compound & method & remark & result \\
\hline
monolayer SnS stacked on monolayer Bi2Se3 & r²SCAN+rVV10 with HSE06 band edges & unreliable, as it has next to no gap & CBO (SnS − Bi2Se3) 2.20 eV \\
R-3m NaN3 (01-12) covered by Cmcm Ta3N5 (110) & r²SCAN+rVV10 & - & ideal work of separation 1.03 J/m2; minimum atom–atom distance between film and substrate 2.29 Å; interfacial dipole energy 2.03 eV \\